Relaxed structures from a DFT study of the reaction InCl(g) → InCl* (adsorption of a growth species) on clean GaAs(111)B-2×2

They can include metastable forms and reference structures, such as a clean host or a free molecule. Learned potentials proposed many of the starting structures, and made any amorphous part.

A slab (As48ClGa36H18In), relaxed in r2SCAN+rVV10 with the first 45 atoms held:
104
Lattice="13.834 0 0 6.917 11.9806 0 0 0 30" pbc="T T F"
H 3.171 0.087 6
H 5.406 1.204 6
H 12.173 2.704 6
H 10.088 4.08 6
H 12.323 5.197 6
H 5.256 6.697 6
H 17.005 8.073 6
H 5.406 9.191 6
H 12.173 10.691 6
As 4.611 0 6.51
As 11.528 3.994 6.51
As 4.611 7.987 6.51
H 11.528 0 7.4
H 1.153 1.997 7.4
H 8.07 1.997 7.4
H 4.611 3.994 7.4
H 8.07 5.99 7.4
H 14.987 5.99 7.4
H 11.528 7.987 7.4
H 8.07 9.984 7.4
H 14.987 9.984 7.4
Ga 4.611 0 8.97
Ga 11.528 0 8.97
Ga 1.153 1.997 8.97
Ga 8.07 1.997 8.97
Ga 4.611 3.994 8.97
Ga 11.528 3.994 8.97
Ga 8.07 5.99 8.97
Ga 14.987 5.99 8.97
Ga 4.611 7.987 8.97
Ga 11.528 7.987 8.97
Ga 8.07 9.984 8.97
Ga 14.987 9.984 8.97
As 0 0 9.785
As 6.917 0 9.785
As 3.458 1.997 9.785
As 10.375 1.997 9.785
As 6.917 3.994 9.785
As 13.834 3.994 9.785
As 3.459 5.99 9.785
As 10.376 5.99 9.785
As 6.917 7.987 9.785
As 13.834 7.987 9.785
As 10.376 9.984 9.785
As 17.293 9.984 9.785
Ga 3.523 2.026 12.236
Ga 10.404 1.984 12.232
Ga 6.879 3.986 12.206
Ga 3.475 5.978 12.212
Ga 10.407 5.996 12.22
Ga 13.787 8.004 12.198
Ga 10.427 9.975 12.222
Ga 17.328 10.03 12.236
Ga 20.718 11.965 12.189
Ga 6.896 -0.001 12.294
Ga 13.822 3.973 12.255
Ga 6.873 7.986 12.255
As 2.316 0.009 12.843
As 16.131 8.006 12.843
As 9.218 3.997 12.901
As 9.219 7.995 13.014
As 9.22 0.02 13.131
As 12.697 1.962 13.079
As 2.312 3.993 13.076
As 5.74 5.977 13.077
As 12.699 5.994 13.067
As 5.77 9.992 13.129
As 5.793 2.008 13.181
As 12.679 9.962 13.18
Ga 2.334 0.021 15.202
Ga 16.143 8.023 15.202
Ga 9.239 4.024 15.282
Ga 12.633 1.819 15.538
Ga 5.631 5.861 15.534
Ga 12.651 6.06 15.518
Ga 9.298 7.995 15.482
Ga 2.493 3.997 15.578
Ga 19.508 10.148 15.612
Ga 9.408 0.073 15.661
Ga 5.735 2.195 15.691
Ga 12.616 9.875 15.699
As 11.544 3.947 16.121
As 8.019 5.984 16.107
As 1.212 1.929 16.189
As 15.05 6.079 16.168
As 18.355 8.003 16.196
As 15.042 9.934 16.243
As 8.119 10.08 16.167
As 4.538 0.024 16.25
As 8.168 2.164 16.413
As 11.449 7.866 16.612
As 11.56 0.023 16.77
As 4.599 4.041 16.767
As 1.56 1.222 18.513
As 11.229 3.675 18.51
As 7.932 5.575 18.497
As 15.408 6.723 18.504
As 17.571 7.952 18.519
As 8.498 10.712 18.504
As 8.758 3.196 18.64
As 15.421 9.206 18.552
As 10.638 11.967 18.557
In 10.523 6.265 18.769
Cl 11.248 7.543 20.629

A slab (As48ClGa36H18In), relaxed in r2SCAN+rVV10 with the first 45 atoms held:
104
Lattice="13.834 0 0 6.917 11.9806 0 0 0 30" pbc="T T F"
H 3.171 0.087 6
H 5.406 1.204 6
H 12.173 2.704 6
H 10.088 4.08 6
H 12.323 5.197 6
H 5.256 6.697 6
H 17.005 8.073 6
H 5.406 9.191 6
H 12.173 10.691 6
As 4.611 0 6.51
As 11.528 3.994 6.51
As 4.611 7.987 6.51
H 11.528 0 7.4
H 1.153 1.997 7.4
H 8.07 1.997 7.4
H 4.611 3.994 7.4
H 8.07 5.99 7.4
H 14.987 5.99 7.4
H 11.528 7.987 7.4
H 8.07 9.984 7.4
H 14.987 9.984 7.4
Ga 4.611 0 8.97
Ga 11.528 0 8.97
Ga 1.153 1.997 8.97
Ga 8.07 1.997 8.97
Ga 4.611 3.994 8.97
Ga 11.528 3.994 8.97
Ga 8.07 5.99 8.97
Ga 14.987 5.99 8.97
Ga 4.611 7.987 8.97
Ga 11.528 7.987 8.97
Ga 8.07 9.984 8.97
Ga 14.987 9.984 8.97
As 0 0 9.785
As 6.917 0 9.785
As 3.458 1.997 9.785
As 10.375 1.997 9.785
As 6.917 3.994 9.785
As 13.834 3.994 9.785
As 3.459 5.99 9.785
As 10.376 5.99 9.785
As 6.917 7.987 9.785
As 13.834 7.987 9.785
As 10.376 9.984 9.785
As 17.293 9.984 9.785
Ga 3.499 2.015 12.224
Ga 10.416 1.982 12.224
Ga 6.864 3.996 12.198
Ga 3.5 5.97 12.226
Ga 10.414 6.014 12.223
Ga 13.784 7.99 12.2
Ga 10.417 9.962 12.226
Ga 17.34 9.999 12.227
Ga 20.702 11.976 12.202
Ga 6.886 0 12.265
Ga 13.815 3.998 12.265
Ga 6.897 7.987 12.269
As 9.214 3.996 12.84
As 16.134 7.988 12.846
As 9.216 11.979 12.844
As 5.771 2.009 13.126
As 12.691 1.992 13.119
As 2.313 3.99 13.073
As 5.77 5.983 13.132
As 12.684 6 13.122
As 9.229 7.989 13.08
As 5.775 9.987 13.142
As 12.688 9.974 13.131
As 16.139 11.979 13.054
Ga 9.213 3.994 15.198
Ga 16.14 7.988 15.206
Ga 9.22 11.973 15.203
Ga 9.359 0.006 15.537
Ga 12.622 1.898 15.598
Ga 5.669 2.153 15.608
Ga 2.485 3.986 15.572
Ga 5.672 5.832 15.616
Ga 12.587 6.154 15.601
Ga 9.402 7.99 15.583
Ga 12.588 9.832 15.617
Ga 19.541 10.088 15.635
As 4.532 0.007 16.178
As 1.206 1.919 16.202
As 8.105 2.071 16.192
As 11.435 4.008 16.193
As 8.112 5.925 16.181
As 15.018 6.049 16.155
As 18.352 7.972 16.225
As 15.027 9.913 16.2
As 8.129 10.052 16.219
As 11.513 0.012 16.636
As 4.597 3.991 16.763
As 11.519 7.987 16.765
As 3.782 0.017 18.5
As 1.61 1.231 18.525
As 8.503 2.757 18.517
As 10.654 4.005 18.512
As 8.505 5.255 18.501
As 15.396 6.68 18.479
As 17.547 7.92 18.544
As 15.394 9.192 18.525
As 8.549 10.733 18.546
In 17.32 11.702 19.405
Cl 19.391 10.423 19.972

A slab (As48ClGa36H18In), relaxed in r2SCAN+rVV10 with the first 45 atoms held:
104
Lattice="13.834 0 0 6.917 11.9806 0 0 0 30" pbc="T T F"
H 3.171 0.087 6
H 5.406 1.204 6
H 12.173 2.704 6
H 10.088 4.08 6
H 12.323 5.197 6
H 5.256 6.697 6
H 17.005 8.073 6
H 5.406 9.191 6
H 12.173 10.691 6
As 4.611 0 6.51
As 11.528 3.994 6.51
As 4.611 7.987 6.51
H 11.528 0 7.4
H 1.153 1.997 7.4
H 8.07 1.997 7.4
H 4.611 3.994 7.4
H 8.07 5.99 7.4
H 14.987 5.99 7.4
H 11.528 7.987 7.4
H 8.07 9.984 7.4
H 14.987 9.984 7.4
Ga 4.611 0 8.97
Ga 11.528 0 8.97
Ga 1.153 1.997 8.97
Ga 8.07 1.997 8.97
Ga 4.611 3.994 8.97
Ga 11.528 3.994 8.97
Ga 8.07 5.99 8.97
Ga 14.987 5.99 8.97
Ga 4.611 7.987 8.97
Ga 11.528 7.987 8.97
Ga 8.07 9.984 8.97
Ga 14.987 9.984 8.97
As 0 0 9.785
As 6.917 0 9.785
As 3.458 1.997 9.785
As 10.375 1.997 9.785
As 6.917 3.994 9.785
As 13.834 3.994 9.785
As 3.459 5.99 9.785
As 10.376 5.99 9.785
As 6.917 7.987 9.785
As 13.834 7.987 9.785
As 10.376 9.984 9.785
As 17.293 9.984 9.785
Ga 13.781 0 12.2
Ga 3.498 2.018 12.224
Ga 10.418 1.978 12.224
Ga 6.867 3.996 12.199
Ga 3.501 5.969 12.225
Ga 10.418 6.014 12.225
Ga 13.784 7.986 12.199
Ga 10.415 9.964 12.224
Ga 17.335 10.003 12.224
Ga 6.896 0 12.268
Ga 13.813 3.994 12.271
Ga 6.896 7.988 12.271
As 2.298 0 12.838
As 9.218 3.996 12.837
As 16.135 7.986 12.838
As 9.231 0 13.07
As 5.77 2.007 13.122
As 12.687 1.989 13.132
As 2.313 3.993 13.08
As 5.771 5.981 13.132
As 12.688 5.999 13.132
As 9.23 7.988 13.08
As 5.77 9.992 13.132
As 12.687 9.974 13.124
Ga 2.302 0.001 15.195
Ga 9.228 4.001 15.194
Ga 16.143 7.985 15.196
Ga 9.403 0 15.568
Ga 12.587 1.842 15.616
Ga 5.674 2.153 15.602
Ga 2.487 3.991 15.582
Ga 5.677 5.832 15.616
Ga 12.595 6.149 15.617
Ga 9.403 7.991 15.582
Ga 12.591 9.828 15.605
Ga 19.505 10.139 15.616
As 4.53 0 16.175
As 1.192 1.925 16.186
As 8.113 2.068 16.16
As 11.446 3.997 16.197
As 8.116 5.922 16.188
As 15.034 6.06 16.187
As 18.363 7.984 16.195
As 15.029 9.916 16.167
As 8.11 10.057 16.186
As 11.511 0 16.765
As 4.604 3.988 16.764
As 11.52 7.992 16.765
As 3.747 0.002 18.487
As 1.581 1.243 18.507
As 8.502 2.743 18.475
As 10.658 3.999 18.514
As 8.511 5.241 18.508
As 15.432 6.736 18.507
As 17.578 7.978 18.513
As 15.422 9.236 18.482
As 8.498 10.74 18.507
In 6.941 0.022 19.318
Cl 7.04 0.17 21.715

A slab (As48ClGa36H18In), relaxed in r2SCAN+rVV10 with the first 45 atoms held:
104
Lattice="13.834 0 0 6.917 11.9806 0 0 0 30" pbc="T T F"
H 3.171 0.087 6
H 5.406 1.204 6
H 12.173 2.704 6
H 10.088 4.08 6
H 12.323 5.197 6
H 5.256 6.697 6
H 17.005 8.073 6
H 5.406 9.191 6
H 12.173 10.691 6
As 4.611 0 6.51
As 11.528 3.994 6.51
As 4.611 7.987 6.51
H 11.528 0 7.4
H 1.153 1.997 7.4
H 8.07 1.997 7.4
H 4.611 3.994 7.4
H 8.07 5.99 7.4
H 14.987 5.99 7.4
H 11.528 7.987 7.4
H 8.07 9.984 7.4
H 14.987 9.984 7.4
Ga 4.611 0 8.97
Ga 11.528 0 8.97
Ga 1.153 1.997 8.97
Ga 8.07 1.997 8.97
Ga 4.611 3.994 8.97
Ga 11.528 3.994 8.97
Ga 8.07 5.99 8.97
Ga 14.987 5.99 8.97
Ga 4.611 7.987 8.97
Ga 11.528 7.987 8.97
Ga 8.07 9.984 8.97
Ga 14.987 9.984 8.97
As 0 0 9.785
As 6.917 0 9.785
As 3.458 1.997 9.785
As 10.375 1.997 9.785
As 6.917 3.994 9.785
As 13.834 3.994 9.785
As 3.459 5.99 9.785
As 10.376 5.99 9.785
As 6.917 7.987 9.785
As 13.834 7.987 9.785
As 10.376 9.984 9.785
As 17.293 9.984 9.785
Ga 13.785 -0.001 12.199
Ga 3.503 2.019 12.226
Ga 10.417 1.974 12.223
Ga 6.864 3.993 12.198
Ga 3.499 5.971 12.224
Ga 10.416 6.009 12.224
Ga 13.783 7.989 12.199
Ga 10.419 9.964 12.224
Ga 17.333 10.008 12.226
Ga 6.896 0.001 12.272
Ga 13.815 3.994 12.27
Ga 6.895 7.988 12.27
As 2.302 0.001 12.837
As 9.215 3.99 12.831
As 16.133 7.989 12.837
As 9.229 0.002 13.084
As 5.773 2.006 13.135
As 12.689 1.987 13.125
As 2.314 3.994 13.079
As 5.769 5.982 13.127
As 12.688 6 13.125
As 9.231 7.988 13.072
As 5.77 9.993 13.131
As 12.688 9.975 13.132
Ga 2.309 0.002 15.194
Ga 9.219 3.989 15.186
Ga 16.141 7.991 15.194
Ga 9.402 0.007 15.589
Ga 12.595 1.839 15.607
Ga 5.681 2.156 15.621
Ga 2.487 3.994 15.58
Ga 5.672 5.837 15.608
Ga 12.595 6.151 15.606
Ga 9.404 7.99 15.571
Ga 12.592 9.83 15.617
Ga 19.508 10.141 15.615
As 4.529 0.002 16.192
As 1.198 1.925 16.184
As 8.119 2.079 16.213
As 11.448 3.996 16.166
As 8.115 5.923 16.164
As 15.031 6.063 16.179
As 18.36 7.988 16.193
As 15.031 9.915 16.185
As 8.115 10.056 16.178
As 11.521 0.003 16.766
As 4.602 3.997 16.766
As 11.515 7.984 16.764
As 1.589 1.238 18.504
As 8.51 2.762 18.546
As 10.676 3.981 18.484
As 8.496 5.252 18.486
As 15.418 6.743 18.5
As 17.57 7.983 18.511
As 15.421 9.229 18.504
As 8.509 10.731 18.499
As 10.658 11.978 18.508
In 10.67 6.292 20.695
Cl 9.416 4.333 21.615

A slab (As48ClGa36H18In), relaxed in r2SCAN+rVV10 with the first 45 atoms held:
104
Lattice="13.834 0 0 6.917 11.9806 0 0 0 30" pbc="T T F"
H 3.171 0.087 6
H 5.406 1.204 6
H 12.173 2.704 6
H 10.088 4.08 6
H 12.323 5.197 6
H 5.256 6.697 6
H 17.005 8.073 6
H 5.406 9.191 6
H 12.173 10.691 6
As 4.611 0 6.51
As 11.528 3.994 6.51
As 4.611 7.987 6.51
H 11.528 0 7.4
H 1.153 1.997 7.4
H 8.07 1.997 7.4
H 4.611 3.994 7.4
H 8.07 5.99 7.4
H 14.987 5.99 7.4
H 11.528 7.987 7.4
H 8.07 9.984 7.4
H 14.987 9.984 7.4
Ga 4.611 0 8.97
Ga 11.528 0 8.97
Ga 1.153 1.997 8.97
Ga 8.07 1.997 8.97
Ga 4.611 3.994 8.97
Ga 11.528 3.994 8.97
Ga 8.07 5.99 8.97
Ga 14.987 5.99 8.97
Ga 4.611 7.987 8.97
Ga 11.528 7.987 8.97
Ga 8.07 9.984 8.97
Ga 14.987 9.984 8.97
As 0 0 9.785
As 6.917 0 9.785
As 3.458 1.997 9.785
As 10.375 1.997 9.785
As 6.917 3.994 9.785
As 13.834 3.994 9.785
As 3.459 5.99 9.785
As 10.376 5.99 9.785
As 6.917 7.987 9.785
As 13.834 7.987 9.785
As 10.376 9.984 9.785
As 17.293 9.984 9.785
Ga 3.499 2.018 12.224
Ga 10.415 1.974 12.225
Ga 6.863 3.995 12.2
Ga 3.499 5.972 12.225
Ga 10.418 6.012 12.224
Ga 13.784 7.989 12.2
Ga 10.419 9.964 12.224
Ga 17.334 10.006 12.225
Ga 20.699 11.979 12.198
Ga 13.816 3.995 12.269
Ga 6.896 7.987 12.269
Ga 13.816 11.978 12.272
As 2.299 0 12.835
As 9.214 3.994 12.833
As 16.134 7.989 12.842
As 9.23 0 13.086
As 5.771 2.004 13.128
As 12.687 1.99 13.122
As 2.315 3.993 13.077
As 5.77 5.983 13.132
As 12.688 5.998 13.128
As 9.231 7.988 13.074
As 5.771 9.991 13.127
As 12.688 9.975 13.134
Ga 9.222 3.993 15.191
Ga 16.138 7.988 15.201
Ga 9.223 11.979 15.192
Ga 12.593 1.822 15.6
Ga 5.663 2.151 15.609
Ga 2.484 3.993 15.579
Ga 5.662 5.842 15.617
Ga 12.598 6.148 15.611
Ga 9.41 7.997 15.574
Ga 12.598 9.829 15.619
Ga 19.506 10.14 15.609
Ga 16.335 11.962 15.593
As 1.195 1.924 16.176
As 8.11 2.057 16.167
As 11.449 3.984 16.175
As 8.113 5.927 16.168
As 15.032 6.056 16.18
As 18.356 7.993 16.202
As 15.031 9.909 16.199
As 8.111 10.055 16.178
As 11.441 11.978 16.194
As 4.6 3.992 16.766
As 11.52 7.984 16.765
As 18.449 11.977 16.775
As 3.728 0.002 18.51
As 1.573 1.24 18.497
As 8.471 2.799 18.476
As 10.654 4.022 18.492
As 8.511 5.278 18.493
As 15.423 6.728 18.502
As 17.564 7.993 18.523
As 15.417 9.223 18.525
As 8.495 10.737 18.499
Cl 17.131 11.792 20.262
In 9.854 2.049 21.206

A slab (As48ClGa36H18In), relaxed in r2SCAN+rVV10 with the first 45 atoms held:
104
Lattice="13.834 0 0 6.917 11.9806 0 0 0 30" pbc="T T F"
H 3.171 0.087 6
H 5.406 1.204 6
H 12.173 2.704 6
H 10.088 4.08 6
H 12.323 5.197 6
H 5.256 6.697 6
H 17.005 8.073 6
H 5.406 9.191 6
H 12.173 10.691 6
As 4.611 0 6.51
As 11.528 3.994 6.51
As 4.611 7.987 6.51
H 11.528 0 7.4
H 1.153 1.997 7.4
H 8.07 1.997 7.4
H 4.611 3.994 7.4
H 8.07 5.99 7.4
H 14.987 5.99 7.4
H 11.528 7.987 7.4
H 8.07 9.984 7.4
H 14.987 9.984 7.4
Ga 4.611 0 8.97
Ga 11.528 0 8.97
Ga 1.153 1.997 8.97
Ga 8.07 1.997 8.97
Ga 4.611 3.994 8.97
Ga 11.528 3.994 8.97
Ga 8.07 5.99 8.97
Ga 14.987 5.99 8.97
Ga 4.611 7.987 8.97
Ga 11.528 7.987 8.97
Ga 8.07 9.984 8.97
Ga 14.987 9.984 8.97
As 0 0 9.785
As 6.917 0 9.785
As 3.458 1.997 9.785
As 10.375 1.997 9.785
As 6.917 3.994 9.785
As 13.834 3.994 9.785
As 3.459 5.99 9.785
As 10.376 5.99 9.785
As 6.917 7.987 9.785
As 13.834 7.987 9.785
As 10.376 9.984 9.785
As 17.293 9.984 9.785
Ga 13.784 0 12.198
Ga 3.498 2.02 12.224
Ga 10.418 1.973 12.225
Ga 6.865 3.994 12.199
Ga 3.498 5.971 12.225
Ga 10.42 6.011 12.224
Ga 13.782 7.987 12.2
Ga 10.419 9.964 12.224
Ga 17.333 10.004 12.225
Ga 6.896 0 12.269
Ga 13.814 3.997 12.272
Ga 6.894 7.989 12.268
As 2.301 0.001 12.835
As 9.218 3.991 12.832
As 16.132 7.987 12.842
As 5.77 2.006 13.126
As 12.689 1.989 13.128
As 2.313 3.994 13.081
As 5.771 5.982 13.127
As 12.688 6 13.139
As 9.228 7.986 13.068
As 5.77 9.995 13.128
As 12.689 9.976 13.129
As 16.146 11.979 13.08
Ga 2.309 0.003 15.192
Ga 9.226 3.995 15.189
Ga 16.142 7.987 15.201
Ga 12.598 1.832 15.609
Ga 5.664 2.155 15.608
Ga 2.482 4 15.585
Ga 5.67 5.838 15.61
Ga 12.601 6.17 15.628
Ga 9.417 8 15.563
Ga 12.592 9.826 15.612
Ga 19.511 10.139 15.611
Ga 16.318 11.967 15.583
As 4.529 0 16.187
As 1.2 1.924 16.185
As 8.108 2.067 16.167
As 11.456 3.997 16.173
As 8.119 5.928 16.167
As 15.035 6.065 16.199
As 18.367 7.992 16.186
As 15.028 9.905 16.196
As 8.116 10.056 16.175
As 11.519 -0.001 16.765
As 4.602 3.997 16.765
As 11.51 8 16.776
As 1.594 1.233 18.503
As 8.473 2.734 18.492
As 10.637 3.94 18.479
As 8.487 5.221 18.485
As 15.44 6.741 18.525
As 17.593 7.993 18.505
As 15.428 9.217 18.518
As 8.518 10.725 18.496
As 10.663 11.971 18.506
Cl 12.343 6.976 20.254
In 10.585 5.546 21.196

A slab (As48ClGa36H18In), relaxed in r2SCAN+rVV10 with the first 45 atoms held:
104
Lattice="13.834 0 0 6.917 11.9806 0 0 0 30" pbc="T T F"
H 3.171 0.087 6
H 5.406 1.204 6
H 12.173 2.704 6
H 10.088 4.08 6
H 12.323 5.197 6
H 5.256 6.697 6
H 17.005 8.073 6
H 5.406 9.191 6
H 12.173 10.691 6
As 4.611 0 6.51
As 11.528 3.994 6.51
As 4.611 7.987 6.51
H 11.528 0 7.4
H 1.153 1.997 7.4
H 8.07 1.997 7.4
H 4.611 3.994 7.4
H 8.07 5.99 7.4
H 14.987 5.99 7.4
H 11.528 7.987 7.4
H 8.07 9.984 7.4
H 14.987 9.984 7.4
Ga 4.611 0 8.97
Ga 11.528 0 8.97
Ga 1.153 1.997 8.97
Ga 8.07 1.997 8.97
Ga 4.611 3.994 8.97
Ga 11.528 3.994 8.97
Ga 8.07 5.99 8.97
Ga 14.987 5.99 8.97
Ga 4.611 7.987 8.97
Ga 11.528 7.987 8.97
Ga 8.07 9.984 8.97
Ga 14.987 9.984 8.97
As 0 0 9.785
As 6.917 0 9.785
As 3.458 1.997 9.785
As 10.375 1.997 9.785
As 6.917 3.994 9.785
As 13.834 3.994 9.785
As 3.459 5.99 9.785
As 10.376 5.99 9.785
As 6.917 7.987 9.785
As 13.834 7.987 9.785
As 10.376 9.984 9.785
As 17.293 9.984 9.785
Ga 13.784 0 12.197
Ga 3.497 2.02 12.223
Ga 10.419 1.973 12.225
Ga 6.867 3.994 12.198
Ga 3.498 5.97 12.226
Ga 10.423 6.011 12.226
Ga 13.782 7.985 12.201
Ga 10.419 9.964 12.224
Ga 17.333 10.002 12.224
Ga 6.897 -0.001 12.268
Ga 13.814 3.999 12.273
Ga 6.894 7.989 12.268
As 2.3 0 12.835
As 9.219 3.993 12.834
As 16.132 7.986 12.842
As 5.768 2.006 13.121
As 12.69 1.989 13.127
As 2.313 3.994 13.082
As 5.772 5.981 13.127
As 12.688 5.999 13.147
As 9.228 7.986 13.07
As 5.772 9.996 13.125
As 12.69 9.976 13.127
As 16.147 11.978 13.076
Ga 2.309 0.001 15.192
Ga 9.229 3.995 15.193
Ga 16.142 7.983 15.201
Ga 12.599 1.831 15.608
Ga 5.662 2.153 15.599
Ga 2.483 4 15.585
Ga 5.673 5.837 15.61
Ga 12.605 6.171 15.643
Ga 9.418 8 15.567
Ga 12.595 9.828 15.609
Ga 19.512 10.139 15.607
Ga 16.32 11.963 15.577
As 8.103 2.059 16.15
As 4.529 0 16.184
As 1.2 1.924 16.184
As 11.458 3.993 16.184
As 8.12 5.925 16.175
As 15.041 6.064 16.21
As 18.372 7.992 16.177
As 15.032 9.905 16.195
As 8.115 10.057 16.176
As 4.604 3.993 16.762
As 11.511 8.006 16.777
As 18.436 11.978 16.762
As 1.594 1.237 18.502
As 8.447 2.712 18.476
As 10.615 3.906 18.485
As 8.475 5.2 18.491
As 15.467 6.746 18.533
As 17.616 8.004 18.497
As 15.446 9.222 18.517
As 8.517 10.73 18.497
As 10.664 11.977 18.503
Cl 12.46 6.726 20.191
In 10.644 5.43 21.213
